Calculated properties

Within Boltzmann equation in PET-OMat, on a structure that the potential relaxed and DFT didn't, with Co's mass set to 100, CoO6Pt3 in Cmmm, orthorhombic (temperature: 300, mass of: Co, mass: 100.0) (remark: without scattering by spins) is found to have a lattice thermal conductivity along b at 300 K by the Boltzmann equation in a learned potential, with one element's mass changed of 22.32 W/(m K) and a lattice thermal conductivity along c at 300 K by the Boltzmann equation in a learned potential, with one element's mass changed of 41.49 W/(m K). Within Boltzmann equation in PET-OMat, on a structure that the potential relaxed and DFT didn't, with Ti's mass set to 12, O4TiV2 in C2/m, monoclinic (temperature: 300, mass of: Ti, mass: 12.0) (remark: without scattering by spins) is found to have a lattice thermal conductivity along b at 300 K by the Boltzmann equation in a learned potential, with one element's mass changed of 12.23 W/(m K) and a lattice thermal conductivity along c at 300 K by the Boltzmann equation in a learned potential, with one element's mass changed of 9.31 W/(m K).